DFT results

Compound; Space group; System; Functional; Remark; Result
orthorhombic tin telluride; Pnma, no. 62; n-type carriers; r2SCAN+SOC; The undoped crystal's own electrons and holes change the coefficient by 10 μV/K or more up to 10¹⁸ per cm³ at 300 K, up to 10¹⁹ at 600 K and up to 10¹⁹ at 900 K, and the second set's often at heavier doping and lower temperature too. Those values hang on the gap, and on giving electrons and holes the same relaxation time. r2SCAN usually makes a gap too narrow. HSE06 gives these bands a gap of 0.37 eV; "S (900 K, doping 1e+18 cm⁻³) -92 μV/K; S (900 K, doping 1e+19 cm⁻³) -156 μV/K; S (900 K, doping 1e+20 cm⁻³) -172 μV/K; S (900 K, doping 1e+21 cm⁻³) -78 μV/K"
Dy2O2Te; I4/mmm; -; hybrid DFT (HSE06); -; "ion-clamped dielectric constant 6.18; index of refraction 2.49; optical birefringence 0.308; sub-bandgap reflectance 0.182; high-frequency polarizability α_∞ 14.4 Å³ per formula unit"
SrCaAs2; P-62m; -; r2SCAN and r2SCAN+rVV10; signs depend on the cell's orientation; electro-optic coefficient r11 -0.23 pm/V
trigonal Ba3SeS2; P-3m1, no. 164; -; r2SCAN+rVV10; -; V/N 34 Å³ per atom
tetragonal Sr4Bi2O; I4mm, no. 107; -; DFT (r2SCAN); signs depend on the cell's orientation; "d31 coefficient for second-harmonic generation -8.88 pm/V; d33 coefficient for second-harmonic generation 5.99 pm/V"
trigonal CaMgNiF6; P-31c, no. 163; -; r2SCAN+U; -; heat of formation -3.5 eV/atom
monoclinic Ca2(BO3)Cl; P21/c, no. 14; at 300 K; DFT (r2SCAN); -; "lattice thermal conductivity κ_L in the a direction 4.0 W m-1 K-1; κ_ph ∥ b 3.9 W m-1 K-1; c-axis lattice thermal conductivity 3.2 W m-1 K-1"
monoclinic KYGeS4; P21, no. 4; -; r2SCAN+rVV10 and r2SCAN; -; "conduction-band Fröhlich electron–phonon coupling constant 3.17; polaron binding energy for electrons 100 meV; Frohlich coupling strength for holes 2.71; hole polaron binding energy 86 meV; average energy of the polar longitudinal-optic modes 30 meV"
orthorhombic BaNi2Ge; Pmmn, no. 59; -; DFT (r2SCAN); -; "F_vib(50 K) 27 meV atom⁻¹; F_vib(100 K) 21 meV atom⁻¹; F_vib(200 K) -1 meV atom⁻¹; F_vib(298 K) -35 meV atom⁻¹; F_vib(600 K) -182 meV atom⁻¹; F_vib(1000 K) -436 meV atom⁻¹"
CuAl3P2Se2; P-4m2; at 300 K; DFT (r2SCAN); -; "phonon frequency below which 50% of the heat is carried for a grain size of 100 nm 107 cm-1; phonon frequency below which 90% of the heat is carried for a grain size of 100 nm 308 cm-1"
monoclinic Ba2ZnSbN; P21/m, no. 11; at 600 K; r2SCAN+rVV10; -; "median mean free path Λ of thermal energy carriers 11 nm; median group velocity v_g of the heat carriers 1.9 km s⁻¹; κ-weighted median phonon relaxation time 5.5 ps"
tetragonal Ti2FePtSb2; I-42d, no. 122; -; r2SCAN+SOC; The undoped crystal's own electrons and holes change the coefficient by 10 μV/K or more up to 10¹⁹ per cm³ at 900 K, and the second set's often at heavier doping and lower temperature too. Those values hang on the gap, and on giving electrons and holes the same relaxation time. HSE06 gives these bands a gap of 1.55 eV; "intrinsic carrier concentration at 600 K 2.1e+16 cm⁻³; intrinsic carrier concentration at 900 K 1.5e+18 cm⁻³"
ScAlN2; Pmc21; -; DFT (r2SCAN); -; "rms displacement of N along the a axis at 298 K 0.069 Å; u_rms(N) along b at 298 K 0.067 Å; square root of the c-axis mean-square displacement (MSD) of N at 298 K 0.076 Å"
orthorhombic BaAl4S7; Pmn21, no. 31; -; DFT (r2SCAN); -; static ε_r 13
orthorhombic GaVO3; Cmcm, no. 63; -; r2SCAN+U; -; "average on-site IFC (Ga) 362 N/m; average on-site IFC (V) 285 N/m; average on-site IFC (O) 249 N/m"
La2Si2O7; P1; electrons; r2SCAN+SOC; The electrons are so heavy that they may hop rather than move in bands, which the calculation assumes; "S (600 K, doping 1e+18 cm⁻³) -764 μV/K; S (600 K, doping 1e+19 cm⁻³) -566 μV/K; S (600 K, doping 1e+20 cm⁻³) -367 μV/K; S (600 K, doping 1e+21 cm⁻³) -166 μV/K"